| crystal | symmetry | case | theory | result |
|---|---|---|---|---|
| D03 W<sub>3</sub>Ta | - | (331) facet | r²SCAN | electron work function 4.41 eV |
| rhombohedral ScBr<sub>3</sub> | R-3 | (0001) facet | r2SCAN+rVV10 | surface formation energy 0.10 J/m2 |